Compound & Space group & System & Functional & Result \\
\hline
GaMn₂Si & Pmn2₁, #31 & spins ferromagnetic & PBEsol & density of electronic states g(E) within roughly 0.2 eV on either side of the Fermi level 0.634 states/eV per atom; spin polarisation in the vicinity of the Fermi level -14.79 %; maximum atom-resolved spin moment 2.800 μB \\
Ge₂LaLuMg & Cmmm, #65 & - & PBEsol & density of electronic states g(E) within roughly 0.2 eV on either side of the Fermi level 0.306 states/eV per atom \\
NiSc₆Te₂ & P6̄2m, #189 & -2.4% uniaxial strain along [11-20], other dimensions held & LAK & density of electronic states g(E) within roughly 0.2 eV on either side of the Fermi level 0.956 states/eV per atom \\
Nb₃Zr & Cmmm, #65 & - & LAK & density of electronic states g(E) within roughly 0.2 eV on either side of the Fermi level 1.440 states/eV per atom; average Fermi velocity 3.846 10⁵ m/s \\
GaIn₂SeTe₂ & Immm, #71 & - & r2SCAN+rVV10 & density of electronic states g(E) within roughly 0.2 eV on either side of the Fermi level 0.343 states/eV per atom \\
Cu₆IrRh & P6̄m2, #187 & +2.4% biaxial strain in the (0001) plane & PBE & density of electronic states g(E) within roughly 0.2 eV on either side of the Fermi level 0.941 states/eV per atom \\
hexagonal close-packed Lu & - & - & LDA & density of electronic states g(E) within roughly 0.2 eV on either side of the Fermi level 1.604 states/eV per atom; average Fermi velocity 3.326 10⁵ m/s \\
TiW₂ & Cmmm, #65 & +1.5% biaxial strain in the (001) plane & revPBE & density of electronic states g(E) within roughly 0.2 eV on either side of the Fermi level 1.017 states/eV per atom; ΔE vs. the undeformed cell 6.920 meV/atom; direction-averaged in-plane stress σip (positive for tension) 4.263 GPa \\